DFT results

Compound; Case; Functional; Remark; Result
a-InGaZnO4 (cooled at 270 K/ps) with interstitial O; at a site where it rests at charge 0 as a peroxide ion, with O bonded to In at 2.18 Å, In at 2.21 Å, and O bonded to In at 2.11 Å; DD-PBE0; "a learned potential made the glass; not checked against measurements, and a related check on crystals missed; a single hole may be bound too weakly; one site in one model"; effective correlation energy U -1.24 eV
substitutional silicon on the carbon site in the vicinity of the polar-face 4H-SiC/SiO2 interface; depth 0.4 Å in 4H-SiC from interface 2, C-face (000-1) 4H-SiC/SiO2, 4-fold Si-coordinated site; HSE06; "one site in one model; this method missed its lab check"; effective correlation energy U_eff at charge state 0 4.33 eV